[r2SCAN+rVV10] Hf₀.₅Zr₀.₅O₂ in the polar orthorhombic Pca2_1 structure with Al replacing 3.12% and Sc replacing 3.12% of the cations, charge-balanced by vacancies on 1.56% of the O sites, no applied stress, one SQS realization with cell contents Hf₁₅Zr₁₅AlScO₆₃: mean static dielectric constant at fixed strain = 23.1, low-frequency dielectric constant along [100], the long axis, at constant strain = 19.4, b-axis static k value at fixed strain = 24.5, εcc(0) at fixed strain, c being the polar axis = 25.4
[LDA] tetragonal (P42/nmc) ZrO2 with Ti on 9.38% of the cation sites, stress-free, one quasi-random Zr29Ti3O64 cell (remark: the same calculation in r2SCAN+rVV10 missed its lab check; the cell is held, and may deform if free): mean static dielectric constant at fixed strain = 41.4, minimum principal static dielectric constant (clamped, constant strain) = 22.8, ε2^S (static, ε1^S ≤ ε2^S ≤ ε3^S, principal values) = 44.8, largest principal static relative permittivity ε^S = 56.7